Calculations on Co6PdNi [Pm] with EAM (force field) yield a bulk modulus B0 of 174 GPa.
With DFT-PBE, we obtain for Pd [Fd-3m] a bulk modulus B0 of 149 GPa. When Pd (Fm-3m) is measured, the bulk modulus is 180.8 GPa (298 K, isothermal).